Simulation summary

* AuBa3, (11-20) slab, slab thickness of about 14 Å: PBEsol lattice parameter a 7.963 Å, lattice parameter b 11.35 Å, average nearest-neighbor distance 3.455 Å, vertical distance between the top and bottom atoms 11.60 Å
* tetragonal Ag3GeS4 (I-42m, No. 121): r2SCAN lattice parameter a 5.658 Å, lattice parameter c 11.18 Å
* Ba5Nb4O15 (P-3m1), Ru substituting for Nb (6-fold site), 1 in 4: r2SCAN lattice parameter a 5.783 Å, lattice parameter c 11.78 Å, ⟨d⟩ from the doped site to its 6 NNs 1.980 Å, ΔV/V (per-atom volumes) -1.286 %
* reidite (O4SiZr) (I4_1/a, No. 88), point defect H(O), substitution level 1/16: HSE06 lattice parameter a 4.752 Å, lattice parameter c 10.46 Å, mean separation between the doped site and its nearest neighbour (NN) 1.509 Å, ΔV/V (per-atom volumes) 0.682 %
* Co3AgAl4 (Im-3m): PBEsol lattice parameter a 5.835 Å, mass density 6.564 g cm⁻³, average nearest-neighbor distance 2.527 Å, mean nearest-neighbour (NN) distance of silver for a coordination number of 8 2.527 Å
* tetragonal AlCo2Ni (P4/mmm, No. 123): PBEsol lattice parameter a 3.448 Å, lattice parameter c 3.689 Å
* WRh3 (P63/mmc), Ca substituting for W, 1 in 6: r2SCAN lattice parameter a 5.480 Å, lattice parameter c 4.390 Å, ⟨d⟩ from the doped site to its 12 NNs 2.789 Å, ΔV/V (per-atom volumes) 1.657 %
* tetragonal MoSc2Si2 (P4/mbm, No. 127), point defect Ta(Sc), substitution level 1/12: r2SCAN lattice parameter a 6.665 Å, lattice parameter c 3.812 Å, ⟨d⟩ from the doped site to its 6 NNs 2.720 Å, ΔV/V (per-atom volumes) -1.338 %